Computed values

the reaction CH3CHOH* → CH3CHO* + H* on Ni(111) was studied in r2SCAN+rVV10//rev-vdW-DF2 (remark: not checked against measurements), where its reaction energy (each species adsorbed separately) equals -0.62 eV.

Pd2Al3 (space group P-3m1) (D513 structure, in tension along [10-10], other stresses relaxed) was studied in DFT (PBEsol), where its true tensile stress (at 1% tensile strain) equals 1.76 GPa, its true tensile stress (at 2.5% tensile strain) equals 4.11 GPa, its true tensile stress (at 5% tensile strain) equals 7.36 GPa, its true tensile stress (at 7.5% tensile strain) equals 10.1 GPa, its true tensile stress (at 10% tensile strain) equals 12.0 GPa and its true tensile stress (at 12.5% tensile strain) equals 13.4 GPa.

Within HSE06 on r2SCAN geometries, an O atom (neighbours Ga at 1.89 Å (which has 4 O), Ga at 1.91 Å (5 O), Ga at 2.05 Å (5 O); 2.55 Å from the defect) at an O vacancy (charge +2; the missing O was bonded to 3 Ga and 1 Zn; nearest metals Ga at 1.9 Å, Ga at 2.3 Å, Zn at 2.5 Å, Ga at 2.8 Å and Ga at 3.0 Å) in amorphous oxide of Ga and Zn in the atomic ratio 5:1 (remark: such values missed their lab check; a learned potential made the glass; includes a lasting rearrangement of the glass) is found to have a quadrupole coupling C_Q of ¹⁷O of 7.12 MHz and a field-gradient asymmetry η of 0.75.

Within HSE06 hybrid DFT, a free-standing 1T-SnS2 monolayer with one Sn atom replaced by vanadium (remark: such sites, shapes and spins missed their lab check) is found to have a net spin moment (charge 0) of 1 μB, a distance from the V atom to its nearest neighbour, S (charge 0) of 2.27 Å, a Bader charge of the V atom (charge 0) of 1.73 e, a net spin moment (charge -1) of 2 μB, a distance from the V atom to its nearest neighbour, S (charge -1) of 2.48 Å and a Bader charge of the V atom (charge -1) of 1.62 e.